Crystal	Symmetry	Method	Result
Sr4Al6O12Se	I-43m	DFT-HSE06	calculated band gap 4.12 eV
ThCo9Si2	I41/amd	DFT-r2SCAN	sizes of spin moments (with spin-orbit coupling, Th) 0.23 μB; sizes of spin moments (with spin-orbit coupling, Co) 1.58 μB; net spin moment (with spin-orbit coupling) 12.59 μB per formula unit
NbNi5Zn4	P4/mmm	DFT-r2SCAN	plasma frequency 5.08 eV; rms Fermi velocity 5.32 ×10⁵ m/s; resistivity times mean free path 10.9 ×10⁻¹⁶ Ω m²; lowest plasma frequency 4.91 eV; highest plasma frequency 5.40 eV; resistivity times mean free path along best axis 10.3 ×10⁻¹⁶ Ω m²
Cs2PdBi2	Cmcm, no. 63	r2SCAN+rVV10	distance to the next valence band 0.00 eV